Calculated properties

Calculations on (cyclopentadienyl)trimethoxohafnium adsorbed on a full inhibitor layer of aniline (bound by aniline → C6H6N* + ½ H2; 2.7 per nm²), less one molecule per cell, on bare W(110) (1.48 nm² cell, gas at 10 Pa) with transition-state theory on rev-vdW-DF2//r²SCAN+rVV10 (remark: not checked against measurements; with estimated vibrations) yield a log10 of the equilibrium fractional coverage by the intact molecule, ignoring reactions (250 °C) of -10.7.

With transition-state theory on r²SCAN+rVV10, we obtain for (1-ethyl-1,4-cyclohexadiene)(ethylbenzene)ruthenium adsorbed on SiO2(101) (α-cristobalite, 4.9 single SiOH/nm²) (1.63 nm² surface unit cell, gas-phase pressure of 10 Pa) (remark: not checked against measurements) a log10 of the equilibrium fractional coverage by the intact molecule, ignoring reactions (250 °C) of -6.0.

Calculations on trimethylgallium adsorbed on a full inhibitor layer of aniline (bound by aniline → C6H6N* + ½ H2; 4.5 per nm²) on bare TiN(100) surface (1.78 nm² surface unit cell, gas-phase pressure of 10 Pa) with transition-state theory on r²SCAN+rVV10 (remark: not checked against measurements; with estimated vibrations) yield a log10 of the equilibrium fractional coverage by the intact molecule, ignoring reactions (250 °C) of -8.1.

Calculations on H2O adsorbed on a full inhibitor layer of butanoic acid (bound by nPrCOOH + OH* → C4H7O2* + H2O; 5.0 per nm²) on amorphous HfO2 with 6.7 OH/nm² (1.19 nm² surface unit cell, gas-phase pressure of 10 Pa) with transition-state theory on HSE06-D3(BJ)//r²SCAN+rVV10 (remark: r2SCAN+rVV10 missed its lab check on layers' densities and losses; one patch of a glass that a learned potential made) yield a log10 of the equilibrium fractional coverage by the intact molecule, ignoring reactions (250 °C) of -5.6.

Calculations on H2 adsorbed on a full inhibitor layer of 2,2,6,6-tetramethyl-3,5-heptanedione (enol) (bound by Hthd → C11H19O2* + ½ H2; 1.9 per nm²) on bare Ru(0001) slab (1.57 nm² surface unit cell, gas-phase pressure of 10 Pa) with transition-state theory on optB88-vdW//r²SCAN+rVV10 (remark: r2SCAN+rVV10 missed its lab check on layers' densities and losses) yield a log10 of the equilibrium fractional coverage by the intact molecule, ignoring reactions (250 °C) of -6.7.

With transition-state theory on r²SCAN+rVV10, we obtain for tricarbonyl(trimethylenemethane)ruthenium adsorbed on a full inhibitor layer of butyl(dimethylamino)dimethylsilane (bound by SiMe2(nBu)(NMe2) → SiC8H20N* + ½ H2; 1.3 per nm²) on bare Cu(111) slab (1.48 nm² surface unit cell, gas-phase pressure of 10 Pa) (remark: not checked against measurements; with estimated vibrations) a log10 of the equilibrium fractional coverage by the intact molecule, ignoring reactions (250 °C) of -7.5.

Calculations on triisobutylaluminium adsorbed on a full inhibitor layer of butanethiol (bound by BuSH → C4H9S* + ½ H2; 5.9 per nm²), less one molecule per cell, on bare Mo(110) slab (1.54 nm² surface unit cell, gas-phase pressure of 10 Pa) with transition-state theory on r²SCAN+rVV10 (remark: not checked against measurements; with estimated vibrations) yield a log10 of the equilibrium fractional coverage by the intact molecule, ignoring reactions (250 °C) of -10.1.